DFT results

Crystal; Case; Theory; Remark; Result
t-phase HfO2 (space group P42/nmc) with 6.25 cation% La and 6.25 cation% V; stress-free, one quasi-random Hf28La2V2O64 cell; r2SCAN+rVV10; the tetragonal cell is distorted, and is tetragonal only on average; "mean Bader charge on La atoms 2.16 e; mean Bader charge on Hf atoms 2.73 e; mean Bader charge on V atoms 2.32 e; mean Bader charge on O atoms -1.34 e"
HfO2:La (Pca2₁, 12.5% cation-site substitution, 3.12% of O sites vacant for charge balance); clamped to the polar phase's (111) plane at 0% biaxial strain, in its own lowest orientation, one quasi-random Hf28La4O62 cell; r2SCAN+rVV10; -; "mean Bader charge on La atoms 2.15 e; mean Bader charge on Hf atoms 2.72 e; mean Bader charge on O atoms -1.37 e"
P21/c monoclinic phase of HfO2 with La dopants on 3.12% of cation sites and V co-dopants on 3.12%; stress-free, one quasi-random Hf30LaVO64 cell; r2SCAN+rVV10; -; "mean Bader charge on La atoms 2.13 e; mean Bader charge on Hf atoms 2.72 e; mean Bader charge on V atoms 2.34 e; mean Bader charge on O atoms -1.35 e"
polar orthorhombic (Pca21) ZrO2 with La on 6.25% of the cation sites and compensating vacancies on 1.56% of the O sites; clamped to the polar phase's (001) plane at 0% biaxial strain, in its own lowest orientation, one quasi-random Zr30La2O63 cell; r2SCAN+rVV10; -; "mean Bader charge on La atoms 2.14 e; mean Bader charge on Zr atoms 2.68 e; mean Bader charge on O atoms -1.35 e"